lanthanum aluminum nitride LaAlN2 (space group I-42d, no. 122) by HSE06 hybrid DFT → computed minimum direct energy gap 3.43 eV, computed Eg^SOC 3.19 eV, theoretical density 5.76 g/cm³, formation energy ΔEcp relative to the most competing phases 179 meV/atom
hafnium tantalum molybdenum oxide HfTaMoO6 (space group P21/c, no. 14) by r2SCAN+U+rVV10 → magnetic moment per atom 0.00 μ_B/atom